DFT results

Pca2₁ HfO2 with 6.25% Ca on cation sites, compensated by vacancies on 3.12% of O sites, Hf30Ca2O62 SQS (one configuration), (111) film strained biaxially by 0%, collective polarization reversal, anions crossing the cation planes, Pbcm-mediated / DFT-LDA (remark: not checked against measurements) / switching barrier 157.2 meV per formula unit / energy of the reversed state relative to the start, with the dopants left in place 0.0 meV per formula unit / spontaneous polarization (half the charge switched along c) 64.4 μC/cm²
calcium- and silicon-codoped wurtzite AlN, with 16.7% and 16.7% of cation sites occupied, respectively, (0001) film, -1% biaxial strain, one Al32Ca8Si8N48 SQS, lowest-barrier unconstrained switching path found, 48 f.u. / r2SCAN meta-GGA (remark: not checked against measurements) / switching barrier 68.6 meV per formula unit
Pca2₁ Hf0.5Zr0.5O2 with 6.25% Lu on cation sites, compensated by vacancies on 1.56% of O sites, Hf15Zr15Lu2O63 SQS (one configuration), (111) film strained biaxially by +2%, collective polarization reversal, anions crossing the cation planes, Pbcm-mediated / HSE06 on r²SCAN+rVV10 geometries (remark: not checked against measurements) / switching barrier 190.3 meV per formula unit
calcium- and hafnium-codoped wurtzite GaN, with 8.33% and 8.33% of cation sites occupied, respectively, biaxially strained (-2%) (0001) film, single Ga40Ca4Hf4N48 SQS, coherent polarization reversal through the layered hexagonal phase / r²SCAN+rVV10 (remark: not checked against measurements) / switching barrier 545.0 meV per formula unit / energy of the reversed state relative to the start, with the dopants left in place 14.5 meV per formula unit / spontaneous polarization (half the charge switched along c) 132.5 μC/cm²